DFT (PBEsol) gives CdSn3Se4 (space group Pm-3m) a compression modulus of 59 GPa.
DFT (PBEsol) gives HfNiSi2 (space group P4/nmm) a compression modulus of 150 GPa.
DFT (PBEsol) predicts that Y6Ge3SeS2 (space group C2/m, #12) has a compression modulus of 77 GPa.
PET-OMat-S (machine-learned potential) gives VSi5C6 (space group P3m1, #156) a compression modulus of 205 GPa.
PET-MAD-S 1.6 (machine-learned potential) predicts that Mg4N2BrI (space group R-3m, #166) has a compression modulus of 73 GPa.
MACE-MPA-0 (machine-learned potential) predicts that SrCdSn2O6 (space group R3, #146) has a compression modulus of 115 GPa.
PET-OMat-S (machine-learned potential) gives Mg2CdZn3Te6 (space group P3m1, #156) a compression modulus of 38 GPa.
PET-OMAD-S (machine-learned potential) predicts that Al7As2Sb5 (space group R3m) has a compression modulus of 54 GPa.
DFT (PBEsol) gives TaP4 (space group C2/c, #15) a compression modulus of 134 GPa.
DFT (r2SCAN) predicts that GdLuCo2Si2 (space group Imma, #74) has a compression modulus of 102 GPa.
DFT (LDA) gives CaInO2I (space group C2/m, #12) a compression modulus of 63 GPa.
DFT (PBEsol) predicts that BeHg2Zn2S5 (space group R3m) has a compression modulus of 70 GPa.